Computed values

| crystal | case | theory | remark | equilibrium defect charge at E_F − E_V = 0, referenced to the 4H-SiC valence band [e] | stable charge q for a Fermi energy at the 4H-SiC conduction-band edge [e] |
|---|---|---|---|---|---|
| C on Si's site with added H near the interface of nitrided SiO2 on 4H-SiC(11-20) | 6.8 Å into the 4H-SiC from interface 1 | HISS | one site in one model; shallow levels aren't counted; the passivant doesn't stay bonded at the defect | 1 | -1 |